Computed values

[PBEsol on HSE06 geometries] 4H-SiC in P63mc, Mg on Si's site next to interstitial F, 4H polytype, charge 0, spin 1/2, on the quasi-cubic site of Si, about Cs symmetry, nucleus: C with 4 Si at 1.87 to 1.90 Å, 2.8 Å from the atom with the most spin, mean of 2 alike: isotropic ¹³C hyperfine coupling a = 8.87 MHz, axial ¹³C hyperfine coupling b (A∥ = a + 2b) = 5.89 MHz, net spin on the atom (in its Voronoi cell) = 0.053 electrons